Simulation summary

1. Hf3ZrSe8, sheet, +6% uniaxial strain along a shortest lattice vector, other dimensions held: DFT (r2SCAN) hole effective mass (harmonic mean over directions) 0.206 m0
2. cubic strontium hafnate: DFT-PBEsol (remark: doubtful) hole effective mass (harmonic mean over directions) 1.216 m0
3. SnGeSi$_{2}$O$_{8}$ (Pm): TPSS hole effective mass (harmonic mean over directions) 1.383 m0
4. WMoO$_{6}$ (tungsten molybdenum oxide) (P2$_{1}$): PW91 (remark: doubtful) hole effective mass (harmonic mean over directions) 1.563 m0
5. PbMnTi2O6 (P4/mmm): DFT-PBE (remark: doubtful) hole effective mass (harmonic mean over directions) 1.669 m0
6. InAlSb$_{2}$ (indium aluminum antimonide) (P$\bar{4}$m2), (110) biaxial strain, ε = +1%: DFT-PBEsol hole effective mass (harmonic mean over directions) 0.065 m0, elastic strain energy 1.328 meV atom⁻¹, mean in-plane normal stress in the tension-positive convention 0.666 GPa
7. ZrSi$_{6}$C$_{7}$ (R3m): GFN1-xTB (tight binding) hole effective mass (harmonic mean over directions) 1.372 m0
8. Ba2PbSnO6 (C2/m): DFT-PBE (remark: doubtful) hole effective mass (harmonic mean over directions) 1.750 m0
9. Tl$_{2}$SrPbI$_{6}$ (thallium strontium lead iodide) (C2/m), (001) biaxial strain, ε = -1.5%: DFT (r2SCAN) hole effective mass (harmonic mean over directions) 1.482 m0, elastic strain energy 1.757 meV atom⁻¹, mean in-plane normal stress in the tension-positive convention -0.455 GPa
10. sodium scandium tetrafluoride (P$\bar{6}$), +2% (11$\bar{2}$0) biaxial strain, out-of-plane dimension fixed: DFT (r2SCAN) (remark: doubtful) hole effective mass (harmonic mean over directions) 6.100 m0
11. Zn$_{5}$S$_{3}$Se$_{2}$ (R3m), +1.5% [11$\bar{2}$0]/[1$\bar{1}$00] shear strain: DFT (LDA) hole effective mass (harmonic mean over directions) 0.360 m0
12. InAl$_{4}$N$_{5}$ (indium aluminum nitride) (R$\bar{3}$m), (0001) biaxial strain, ε = -1.5%: DFT-PBEsol hole effective mass (harmonic mean over directions) 0.650 m0, elastic strain energy 8.485 meV atom⁻¹, mean in-plane normal stress in the tension-positive convention -9.967 GPa
13. Al2AsSb (P3m1): DFT-PBE (remark: doubtful: the gap is so narrow that the bands may be inverted) hole effective mass (harmonic mean over directions) 0.207 m0
14. CdMgSSe (P3m1): DFT (LDA) hole effective mass (harmonic mean over directions) 0.360 m0
15. Pb$_{6}$S$_{5}$Se (P$\bar{3}$m1), (0001) biaxial strain, ε = +1.5%: revPBE hole effective mass (harmonic mean over directions) 0.159 m0
16. NbTaLuLaO$_{8}$ (P2): AM05 hole effective mass (harmonic mean over directions) 1.924 m0